DFT results

Q: What does r2SCAN give for a (100)-oriented slab of Hf2ScZn9 (film thickness ~8 Å, plane indexed on the ordered lattice, Ag replacing the outermost Zn atoms)?
A: The density of electronic states g(E) within roughly 0.2 eV on either side of the Fermi level is 0.675 states/eV per atom.

Q: What does r2SCAN+D3(BJ)-ATM give for a (10-10) slab of GaHf6Sb2 [P-62m, No. 189] (19.4-Å-thick slab)?
A: The density of electronic states g(E) within roughly 0.2 eV on either side of the Fermi level is 0.658 states/eV per atom.

Task: estimate the r2SCAN result for a (010) slab of LiC2HO2 [P-1, No. 2] (9.4-Å-thick slab).
Answer: γ_surf 0.34 J/m2

Q: What does HSE06 give for Vac_P[0] in PRuSr [P4/nmm, No. 129] (simulation box of 24 atoms)?
A: The density of electronic states g(E) within roughly 0.4 eV on either side of the Fermi level is 0.447 states/eV per atom.

Task: estimate the BLYP result for a neutral Sc-on-In antisite (site 2 of 2) in Sc5In2AlN8 [P2/m] (32-atom cell, from the pure elements) (remark: doubtful: it includes the strain energy of another functional's geometry).
Answer: formation enthalpy -5.38 eV

Task: estimate the PBEsol result for a (11-20) slab of GaIn2PSb2 [P3m1, No. 156] (8.7-Å-thick slab).
Answer: electron affinity χ 3.96 eV

Task: estimate the HISS result for the (001) surface of Fr5HF4 [I4/m] (12.3 Å film).
Answer: ionization potential (IP) 4.13 eV

Task: estimate the HSEsol result for a (010) slab of Al2As3Ga [Cmc2_1, No. 36] (10.4-Å-thick slab).
Answer: ionization potential (IP) 5.68 eV

Q: What does LDA give for a (10-11)-oriented slab of In2Ti3 (thickness ≈ 8 Å, indexed as {411} in the underlying cubic cell, Tl substituted for the outermost In)?
A: The total magnetic moment per atom is 0.21 Bohr magnetons per atom.

Task: estimate the B3LYP result for SbTeI [C2/m].
Answer: calculated largest gap near E_F 1.716 eV and calculated energy gap between occupied and unoccupied states 1.716 eV
In experiments on SbTeI (phase not stated), the optical gap is 1.28 eV (in the basal plane, E perpendicular to c).

Q: What does MACE-MPA-0 (machine-learned potential) give for Cd2MgSSe2 [Cmc2_1, No. 36]?
A: The volume per atom is 27.8 Å³ per atom.

Task: estimate the SG4 result for Ti3Rh6Sn2Ge [Immm].
Answer: volume per atom 14.8 Å³ per atom

Q: What does r2SCAN give for a (100) slab of As2MnPdSr [I-4m2, No. 119] (4.2-Å-thick slab)?
A: The electron work function is 4.49 eV.

Q: What does r2SCAN give for the (100) surface of Zn6S5Se [C2] (17.2 Å film)?
A: The ionization potential (IP) is 6.19 eV.

Task: estimate the r2SCAN+rVV10 result for a (10-10) slab of CuFe3Sc2 [P6_3/mmc, No. 194] (12.5-Å-thick slab) (remark: doubtful: it includes the strain energy of another functional's geometry).
Answer: γ_surf 2.01 J/m2

Task: estimate the HSE06 result for Al3IrRh2 [P4/mmm, No. 123].
Answer: density of electronic states g(E) within roughly 0.2 eV on either side of the Fermi level 0.162 states/eV per atom

Task: estimate the PBEsol result for a (100) slab of CaCoSi [P4/nmm, No. 129] (5.8-Å-thick slab).
Answer: electron work function 2.90 eV

Q: What does AM05 give for a (101) slab of O6Sr3Ti2 [I4/mmm, No. 139] (7.6-Å-thick slab)?
A: The density of electronic states g(E) within roughly 0.2 eV on either side of the Fermi level is 0.522 states/eV per atom.

Q: What does r2SCAN+D3(BJ) give for a nanosheet of S7SeSn3Zr [Pm, No. 6] (1 ML)?
A: The ionization potential (IP) is 6.48 eV.

Task: estimate the r2SCAN+rVV10 result for Vac_Ni[0] (5-fold site) in Ca2CuGa4Ni3 [P-4m2, No. 115] (30-site supercell, all Δμ = 0 relative to the elemental phases).
Answer: formation enthalpy 0.76 eV

Task: estimate the sX-LDA result for a (110) slab of Pb2SSe3Sn2 [P4mm, No. 99] (6.0-Å-thick slab).
Answer: calculated direct gap E_g,dir 1.246 eV

Q: What does PET-OMAD-S (machine-learned potential) give for a (11-20) slab of Al2In3P4Sb [R3m, No. 160] (4.1-Å-thick slab)?
A: The γ_surf is 0.59 J/m2.

Task: estimate the PBEsol result for F_O (6-fold site) in Ba2EuO6Ta [I4/m, No. 87] (1 out of 18).
Answer: spin polarisation of the electronic states near the Fermi level 100 % and total spin magnetic moment of the cell 19 μB

Task: estimate the r2SCAN result for a (010) slab of ordered ZnS0.25Se0.75 [Cm, No. 8] (9.8-Å-thick slab).
Answer: γ_surf 0.44 J/m2